G0W0@ωB97X-D3(BJ)//ωB97X-D3(BJ) predicts that gaseous CoCl2(AsH3) (name: (arsine)dichlorocobalt) (remark: not checked against measurements) has a negative of the energy of occupied level 1 relative to vacuum, counted from the highest, degenerate levels grouped of 10.0 eV, a negative of the energy of occupied level 2 relative to vacuum, counted from the highest, degenerate levels grouped of 10.0 eV, a negative of the energy of occupied level 3 relative to vacuum, counted from the highest, degenerate levels grouped of 10.6 eV, a negative of the energy of occupied level 4 relative to vacuum, counted from the highest, degenerate levels grouped of 10.6 eV, a negative of the energy of occupied level 5 relative to vacuum, counted from the highest, degenerate levels grouped of 10.7 eV and a negative of the energy of occupied level 6 relative to vacuum, counted from the highest, degenerate levels grouped of 11.1 eV.
G0W0@ωB97X-D3(BJ)//ωB97X-D3(BJ) predicts that gaseous SiMe3(NHMe) (name: trimethyl(methylamino)silane) has a negative of the energy of occupied level 1 relative to vacuum, counted from the highest, degenerate levels grouped of 8.8 eV, a negative of the energy of occupied level 2 relative to vacuum, counted from the highest, degenerate levels grouped of 10.9 eV, a negative of the energy of occupied level 3 relative to vacuum, counted from the highest, degenerate levels grouped of 12.1 eV, a negative of the energy of occupied level 4 relative to vacuum, counted from the highest, degenerate levels grouped of 13.6 eV, a negative of the energy of occupied level 5 relative to vacuum, counted from the highest, degenerate levels grouped of 13.8 eV and a negative of the energy of occupied level 6 relative to vacuum, counted from the highest, degenerate levels grouped of 14.3 eV.